r2SCAN predicts that the (10-10) surface of Ca2Mg3Ag in P63/mmc (15.8 Å film) has a surface energy of 0.71 J/m2. HSE06 gives NbPtGe(11-20) in P-6m2, no. 187 (8.6 Å thick layer) (remark: doubtful: it includes the strain energy of another functional's geometry) a surface energy of 1.66 J/m2. r²SCAN+SOC predicts that Rh4Cu(110) in I4/m, no. 87 (8.4 Å thick layer) has a surface energy of 2.69 J/m2. HSE12 predicts that CsBr(11-20) in P63/mmc, no. 194 (12.4 Å thick layer) (remark: doubtful: it includes the strain energy of another functional's geometry) has a surface energy of 0.16 J/m2.